Calculated properties

When an In atom (bonded to 5 O; to 6 O without the defect; 2.17 Å from the defect) at an O vacancy (charge +2; the missing O was bonded to 3 In; nearest metals In at 2.2 Å, In at 2.3 Å, In at 2.5 Å, In at 3.4 Å and In at 3.4 Å) in indium gallium oxide (amorphous, 2 In per 1 Ga) is calculated with DFT-r2SCAN (remark: such values missed their lab check, which had only other elements; a learned potential made the glass), the ¹¹⁵In NQCC (C_Q) is -219 MHz and the asymmetry η_Q of the quadrupole coupling tensor is 0.80.
We ran optB88-vdW//rev-vdW-DF2 on Mo(N(CH3)2)4 adsorbed on Si-terminated tetragonal MoSi2(112) precovered with 4.8 CH3 per nm² (slab cell with a surface area of 1.65 nm²) (remark: the same calculation in rev-vdW-DF2 missed its lab check on clean surfaces; an adsorbed state may be short-lived; it binds differently on the clean surface) and found that its ΔE_ads relative to the clean surface (positive = weaker adsorption) is 2.18 eV.
We ran rev-vdW-DF2 with spin-orbit coupling on 4 layers of GaS stacked AbbA BccB CbbC BaaB (anion sites in capitals) (stacking order: bottom → top, anions: uppercase) (remark: not checked against measurements) and found that its wavefunction weight on layer 1 from the bottom at the conduction band edge E_c is 22 %, its wavefunction weight on layer 2 from the bottom at the conduction band edge E_c is 32 %, its wavefunction weight on layer 3 from the bottom at the conduction band edge E_c is 29 % and its wavefunction weight on layer 4 from the bottom at the conduction band edge E_c is 17 %.
When the reaction Si-O + HCl → Si-Cl + H-O of one molecule with one Si-O bond in borophosphosilicate glass with three B and two P to 14 Si (modelled as Si28B6P4O75) (at one 1.6 Å bond picked as typical, with the attacked Si bonded to 4 O, and the leaving O to 2 Si at an angle of 138° to the bond) is calculated with r2SCAN on r2SCAN+rVV10 geometries (remark: barely checked against measurements; the glass is a bond-switching model; probably about 0.2 eV too low, to judge by coupled cluster on molecules; the attacked bond doesn't fully break), the transition state energy E_TS (referenced to the free gas and pristine glass) is 1.85 eV and the activation barrier ΔE‡ referenced to the molecule's most stable precursor state at the bond is 2.00 eV.
We ran r2SCAN on HSE06 geometries on a complex of Cl at the O position and N at the O position in baddeleyite (zirconium dioxide) (charge -1, spin 1/2, on the O site with 4 Zr at a mean 2.21 Å and the O site with 3 Zr at a mean 2.09 Å, about C1 symmetry, nucleus: Zr with 6 O at 2.10 to 2.28 Å and 1 Cl at 2.42 Å, with the most spin) (remark: hardly checked against measurements for such a metal; much of the isotropic part may be the PAW potential's error; the isotropic part is numerically unsure by about 3 MHz; the orbital term is left out, and may be large; the isotropic part lacks core polarization; in a test radical the isotropic part was over 25% off the all-electron value) and found that its isotropic ⁹¹Zr HFCC is 47.6 MHz.
When an O atom (bonded to 3 Ga; 2.33 Å from the defect) at an O vacancy with one H 2.8 Å away (charge -1; as H on metal; the missing O was bonded to 3 Ga; the metals nearest to the vacant site are Ga at 1.5 Å, Ga at 1.6 Å, Ga at 2.3 Å, Ga at 2.9 Å and Ga at 3.1 Å) in gallium zinc oxide (amorphous, 5 Ga per 1 Zn) is calculated with DFT-r2SCAN (remark: such values missed their lab check; a learned potential made the glass; metals trap two of the electrons), the C_Q(¹⁷O) is 6.12 MHz and the asymmetry η_Q of the quadrupole coupling tensor is 0.48.
When a complex of Al at the Zr position and Sc at the Hf position in ordered Hf0.5Zr0.5O2 (Pc) (polar orthorhombic phase, Hf and Zr in alternate (001) planes, charge -1, spin 1/2, about C1 symmetry, nucleus: O with 1 Al at 1.94 Å, 1 Sc at 2.41 Å and 1 Zr at 2.41 Å, with the most spin) is calculated with DFT-HSE06 (remark: this charge is never the stable one), the ¹⁷O principal hyperfine coupling constant (smallest in magnitude) is 76.2 MHz, the ¹⁷O A-tensor eigenvalue of intermediate magnitude is 76.9 MHz, the largest-magnitude principal value of the ¹⁷O hyperfine tensor is -306 MHz and the core correction A_1c to the ¹⁷O Fermi-contact hyperfine coupling is 109 MHz.
When the band of the Si-H stretch of SiH bonded to three Si (the lower in wavenumber of 2 such; one mode per cell) at the reacting site after the step H2O(g) → OH* + H* (at two bonded surface atoms (bare Si and bare Si)) on otherwise hydrogen-terminated Si(110) surface (1.3 nm² per periodic cell) is calculated with rev-vdW-DF2 (remark: the product may have lower forms), the harmonic vibrational frequency is 2016 cm-1.